Simulation summary

TaNb2Al intermetallic (space group P4/mmm), (110)-oriented surface, film 4.8 angstroms in thickness by DFT (PBEsol) -> specific surface energy 2.26 J/m^2
Ti2Ru3Ni2Al3 intermetallic (space group C2/m), (110)-oriented surface, film 8.0 angstroms in thickness by DFT-LDA (remark: doubtful: it includes the strain energy of another functional's geometry) -> specific surface energy 2.59 J/m^2
PdNi5 (space group P-62m), (10-10) surface, 11.3 Å film by DFT (PBEsol) -> specific surface energy 2.50 J/m^2
Ca2Pt2Sn intermetallic (space group Immm), (100)-oriented surface, film 6.7 angstroms in thickness by PET-MAD-S 1.6 (machine-learned potential) -> specific surface energy 1.01 J/m^2
C14 YRu2, (10-10)-oriented surface, film 4.5 angstroms in thickness by r2SCAN+SOC (remark: doubtful: it includes the strain energy of another functional's geometry) -> specific surface energy 1.95 J/m^2
WNi2 intermetallic (space group Immm), (110)-oriented surface, film 4.2 angstroms in thickness by DFT (PBEsol) -> specific surface energy 2.64 J/m^2
Cu2SiS2Se (space group Imm2), (010)-oriented surface, film 5.5 angstroms in thickness by HSE06 hybrid DFT -> specific surface energy 0.27 J/m^2
RhAuCu2 (space group P4/mmm), (110) surface, 5.8 Å film by r2SCAN meta-GGA -> specific surface energy 1.71 J/m^2